Task: estimate the AM05 result for Ba<sub>4</sub>SeTe<sub>3</sub> (#65) (remark: doubtful).
Answer: mean electron mass 0.32 electron masses

Task: estimate the HSE06+D3(BJ) result for HfZrS2Se2 (C2/m).
Answer: mean electron mass 0.59 electron masses

Task: estimate the HSE06+D3 result for a sheet of YSiTe<sub>3</sub> (#162) (2-layer slab).
Answer: mean electron mass 0.33 electron masses

Q: What does r²SCAN+D3(BJ) give for HgMg2Se2Te (P3m1)?
A: The mean electron mass is 0.12 electron masses.